Calculated properties

Q: What does DFT-r2SCAN give for V_C near the nitrided SiO2/4H-SiC interface on the polar faces (0.8 Å into the 4H-SiC from interface 2, the C face, (000-1), of 4H-SiC against nitrided SiO2, at a site bonded to 1 O + 3 Si) (remark: one site in one model; the defect moves or rebonds away from this site; the same calculation in HSE06 missed its lab check)?
A: The U_eff = E(q+1) + E(q−1) − 2E(q) at q = +1 is 0.04 eV.

Q: What does DFT-r2SCAN give for the (10-10) surface of hexagonal Cd (P63/mmc, hexagonal) (15.4 Å slab model, cleavage plane between atomic layers spaced 1.71 Å apart, reconstructed with lateral cell dimensions 2.96 Å × 11.61 Å) (remark: may depend on the slab's thickness)?
A: The work function φ is 3.93 eV.
As measured, Cd (A3, P63/mmc) has a work function of 4.1 eV.

Task: estimate the DFT-r2SCAN result for an O dopant on an As site next to a N dopant on an As site in GaAs (charge +1, Cs symmetry, atom: the defect's O, with 3 Ga as neighbours).
Answer: on-site force constant along the stiffest axis (all other atoms fixed) 9.16 eV/Å², on-site IFC (intermediate axis, other atoms fixed) 8.79 eV/Å² and on-site force constant along the softest direction (all other atoms fixed) 3.74 eV/Å²

Task: estimate the transition-state theory on r2SCAN+rVV10 result for a single Fe adatom on the Re(0001) surface (remark: this method missed its lab check on barriers).
Answer: k_hop per path along the easiest direction (T = 25 °C) 9.8e+08 s⁻¹, k_hop per path along the easiest direction (T = 100 °C) 4.8e+09 s⁻¹, k_hop per path along the easiest direction (T = 250 °C) 2.9e+10 s⁻¹ and k_hop per path along the easiest direction (T = 400 °C) 8e+10 s⁻¹

Q: What does ωB97M-V//r2SCAN+rVV10 give for the reaction Zr* + 4 F* + 3 Sn(acac)2(g) → Zr vacancy + ZrF(acac)3(g) + 3 SnF(acac)(g) at a top Zr atom (originally bonded to 6 F; already out on the surface, 6.4 Å from its lattice site) on fluorinated (-111)-oriented slab of monoclinic ZrO2 with 18.0 × 10¹⁴ fluorine atoms per cm² (surface: rebuilt, cell area: 1.33 nm²) (remark: r2SCAN+rVV10 missed its lab check on which materials etch; the surface has many rebuilt forms, and lower ones may exist; the surface is metastable, as it has a lower form)?
A: The net reaction energy per atom removed is 1.68 eV.

Q: What does LAK on r2SCAN geometries give for an O atom (bonded to 4 In; 3.92 Å from the defect) at interstitial H (charge -1; as H on metal; nearest metals In at 1.9 Å, In at 2.0 Å, Zn at 2.5 Å, In at 3.0 Å and In at 3.6 Å) in amorphous indium gallium zinc oxide with an atomic ratio of In:Ga:Zn = 10:1:1 (remark: such values missed their lab check; a learned potential made the glass; usually not the lowest form at this charge)?
A: The C_Q (e²qQ/h) of ¹⁷O is 2.58 MHz.

Q: What does DFT-r2SCAN give for an In atom (with a share of the trapped electrons; neighbours O at 2.15, 2.17, 2.18 and 2.23 Å; nearest metal In at 2.96 Å; 3.28 Å from the defect) at interstitial H (charge -1; as a hydroxyl; nearest metals Ga at 2.4 Å, In at 2.5 Å, In at 2.6 Å, Ga at 3.1 Å and In at 3.2 Å) in amorphous In-Ga oxide (In:Ga = 1:1) (remark: such values missed their lab check, which had only other elements; a learned potential made the glass; metals trap two of the electrons, and in HSE06 such forms are almost never as stable as charge +1; includes a lasting rearrangement of the glass)?
A: The C_Q(¹¹⁵In) is 184 MHz and the asymmetry parameter η of the electric field gradient tensor is 0.28.

Task: estimate the r2SCAN+rVV10 result for the band of the Ge-Si stretch of SiH3 bonded to Ge (mixed with the motion of the slab's own bonds; one mode per cell) at the reacting site after the step SiH3CH3(g) → SiH3* + CH3* (at the two atoms of one dimer (bare Si and bare Ge)) on otherwise hydrogen-saturated 2×1 silicon (001) surface (2.4 nm² surface cell) (remark: not checked against measurements; the product may have lower forms; less sure, as it couples to atoms that were held).
Answer: IR band intensity per simulation cell (electric field along the surface normal) 0.0 km/mol